Simulation summary

[r²SCAN+rVV10] Al(100) [Fm-3m] deposited on SrS(100) [Fm-3m]: shortest distance across the interface = 2.52 Å, interfacial dipole = 1.56 eV
[r²SCAN+rVV10] Mn2Au(001) [I4/mmm] deposited on TbNiSb(100) [F-43m]: shortest distance across the interface = 2.64 Å, interfacial dipole = 1.03 eV
[r²SCAN+rVV10] Y4C5(100) [Pbam] deposited on MoO3(100) [Pnma]: shortest distance across the interface = 2.16 Å, interfacial dipole = -3.10 eV
[r²SCAN+rVV10] MoO2(100) [P42/mnm] deposited on Sr2Ta2O7(010) [Cmcm]: shortest distance across the interface = 2.72 Å, interfacial dipole = -0.290 eV
[r²SCAN+rVV10] I4/mcm Mo5Ge3(110) on P3121 GaAsO4(01-12): shortest distance across the interface = 2.06 Å
[r²SCAN+rVV10] P6222 NbSi2(10-10) on P4/mmm K2PtCl4(111): shortest distance across the interface = 2.28 Å, interfacial dipole = -0.606 eV
[r²SCAN+rVV10] V2AlC(0001) [P63/mmc] deposited on AgInSe2(101) [I-42d]: shortest distance across the interface = 2.41 Å, interfacial dipole = -0.226 eV
[r²SCAN+rVV10] La(0001) [P63/mmc] deposited on CaZnF4(112) [I41/a]: shortest distance across the interface = 2.53 Å, interfacial dipole = 0.281 eV